According to r2SCAN + Boltzmann transport with a constant mean free path, the Y-Ni-Al compound YNiAl4 in Cmcm, #63 (r2SCAN-optimized geometry with lattice parameters a < c < b) (remark: not checked against measurements) has a three-axis-averaged transverse orbital Δρ/ρ(0) at Bℓ = 100 T nm (ℓ the mean free path) of 2.0 %, a three-axis-averaged transverse orbital Δρ/ρ(0) at Bℓ = 1000 T nm (ℓ the mean free path) of 48 %, an orbital LMR at B × MFP = 100 T nm (mean of three axes) of 1.2 % and an orbital LMR at B × MFP = 1000 T nm (mean of three axes) of 20 %.

According to HSE06 + Boltzmann transport with a constant mean free path, CoBe12 in I4/mmm (r2SCAN structure) (remark: not checked against measurements) has a three-axis-averaged transverse orbital Δρ/ρ(0) at Bℓ = 100 T nm (ℓ the mean free path) of 0.79 %, a three-axis-averaged transverse orbital Δρ/ρ(0) at Bℓ = 1000 T nm (ℓ the mean free path) of 24 %, an orbital LMR at B × MFP = 100 T nm (mean of three axes) of 0.22 % and an orbital LMR at B × MFP = 1000 T nm (mean of three axes) of 3.4 %.